Formula, Case, Theory, Remark, ¹¹⁵In C_Q [MHz]
low-density a-InGaZnO4 (ρ = 5.24 g/cm³), "In atom (bonded to 5 O at 2.03 to 2.47 Å), sample 6, generated by quenching, no defect introduced", LAK on r²SCAN geometries, "such values missed their lab check, which had only other elements; a learned potential made the glass", 224